When the (100) tetragonal Bi₂Sc₂La₂P surface (I4/mmm, No. 139) (12.1 Å slab) is calculated with r²SCAN, the WF is 3.15 eV.
When the (101̄0) hexagonal Sn₂Al₃RuY₃ surface (P6̄2m, No. 189) (6.2 Å slab) is calculated with HSE03, the WF is 3.72 eV.